PbTl$_2$CsBr$_5$ [Immm]
functional: r²SCAN+rVV10
effective mass of electrons: 0.35 mₑ

Ca$_3$Si [Pnma]
functional: DFT-r2SCAN
density of electronic states at ε$_F$: 0.23 per eV per atom

AuPt$_4$La [F$\bar{4}$3m]
functional: DFT-r2SCAN
reflectance (λ = 450 nm): 56 %
reflectance (λ = 550 nm): 50 %
reflectance (λ = 633 nm): 48 %
reflectance (λ = 650 nm): 49 %

Ir$_5$Ta$_4$Mg [P4/mmm]
functional: DFT-r2SCAN
compression modulus: 239 GPa

AlPSeS$_3$ [P1]
functional: DFT-r2SCAN
density-of-states mass of conduction electrons: 0.86 mₑ
effective density of states for electrons at T = 300 K: 2e+19 per cm³
ΔE to next CB: 1.26 eV
effective mass of a hole (m*$_h$): 1.4 mₑ
hole DOS mass m$_{dh}$: 1.7 mₑ
N$_V$ (300 K): 5.4e+19 per cm³

Y$_2$GeBr$_2$ [P$\bar{3}$m1]
functional: DFT-HSE06
theoretical electronic band gap: 0.49 eV

NbMnSi [P-62m]
functional: DFT-r2SCAN
theoretical electronic band gap: 0.00 eV

V$_4$Ti$_2$Si$_3$C$_3$ [C2/c]
functional: DFT-r2SCAN
resistivity × MFP, worst axis: 38.8 ×10⁻¹⁶ Ω m²

AlIr$_6$Cr$_5$ [Immm]
functional: DFT-r2SCAN
avg. Bader charge (Cr): 1.00 e
avg. Bader charge (Ir): -1.20 e
avg. Bader charge (Al): 2.21 e

BaBiBF$_{10}$ [Pnma]
functional: DFT-r2SCAN
first-neighbor distance r(B–F): 1.40 Å
first-neighbor distance r(Bi–F): 1.99 Å
first-neighbor distance r(Ba–F): 2.65 Å

RuSc$_2$Si$_2$ [C2/m]
functional: DFT-r2SCAN
stiffness matrix element C$_{11}$: 209 GPa
stiffness matrix element C$_{12}$: 87.9 GPa
stiffness matrix element C$_{13}$: 69.5 GPa
stiffness matrix element C$_{22}$: 225 GPa
stiffness matrix element C$_{23}$: 85.2 GPa
stiffness matrix element C$_{33}$: 244 GPa

C$_4$H$_{10}$N$_8$NiS$_2$ [C2/c]
functional: r²SCAN+rVV10
effective mass of electrons: 5.90 mₑ